r2SCAN meta-GGA gives CaCo4O8 (F-43m) (NSP calculation) an energy of formation of -1.42 eV per atom.